Calculated properties

## PrPdSb2 (space group P4/nmm)
r2SCAN+rVV10 results
Im ε_inter at ħω = 3 eV: 12
Im ε_inter at ħω = 5 eV: 7.8

## Co3Pt (space group Pmm2)
r²SCAN results
mean Bader effective charge QB of Co: 0.25 e
mean Bader effective charge QB of Pt: -0.76 e

## Ca2Mg3Rh2 (space group C2/m)
r²SCAN results
unscreened free-carrier plasma energy ħω_p: 4.46 eV
lowest of the three principal unscreened plasma energies: 3.88 eV
lowest plasmon energy: 6.91 eV
−ε1/ε2 at 633 nm: 0.59
fraction of incident sunlight absorbed by an opaque specimen: 36 %
luminous transmittance T_lum for a 10 nm thin film: 37 %

## SrPd5Si2 (space group Immm)
r²SCAN results
incompressibility: 115 GPa

## SmRuGe (space group P4/nmm)
r²SCAN results
nearest-neighbour Ru–Ge distance: 2.52 Å
nearest-neighbour Sm–Ru distance: 2.99 Å

## Zn3Al13 (space group Amm2)
r²SCAN results
plasma energy ħω_p: 9.52 eV
Fermi velocity vF (rms): 12.6 ×10⁵ m/s
ρ0 × λ: 7.32 ×10⁻¹⁶ Ω m²
lowest Drude plasma frequency: 9.40 eV
plasma frequency along the direction where it is highest: 9.70 eV
resistivity × MFP along the best axis: 7.15 ×10⁻¹⁶ Ω m²

## CsLiCuBr4 (space group P-1)
r2SCAN+rVV10 results
separation of the two highest valence bands in the VBM spin channel: 0.02 eV

## Sr2(CN2)ICl (space group Cm)
r²SCAN results
computed lowest direct bandgap: 4.88 eV
computed SOC-corrected band gap: 4.57 eV